crystal, space group, system, functional, mean atomic volume [Å³ per atom]
orthorhombic ZrYNO2, #24, under 4 GPa, SevenNet-0 (machine-learned potential), 13.4
trigonal PbSrTeO6, #149, -, r²SCAN, 15.3